DFT results

Q: What does RPBE//r²SCAN+rVV10 give for the etch step (*O)3SiF + NH3(g) → (*O)2SiF(NH2) + *OH (NH3 breaking the Si-O back bond) on SiO2 (amorphous, OH surface density 4.1/nm²) (at the Si atom initially bonded to one F (1.58 Å) and three O (1.60, 1.61, 1.63 Å), 1.61 Å bond cleaved, 1.45 nm² surface cell) (remark: r2SCAN+rVV10 missed its lab check on barriers; a higher saddle may lie on the way; one patch of a glass that a learned potential made; one site of one small amorphous model; the reference surface relaxed to a lower form; the surface is metastable, as it has a lower form)?
A: The reaction barrier measured from the adsorbed initial state is 1.05 eV, the saddle-point energy relative to the separated-reactant asymptote is 0.74 eV and the reverse barrier is 1.25 eV.

Q: What does r²SCAN+rVV10 give for the reaction Ge (second layer) + Si (top layer) → Ge (top layer) + Si (second layer) (direct exchange between the top two layers; the two bonded atoms swap places directly, with no adatom or vacancy to help) on Cl-covered Si(001)-2×1 (2.36 nm² cell) (remark: not checked against measurements)?
A: The barrier height is 3.58 eV and the reverse barrier is 3.23 eV.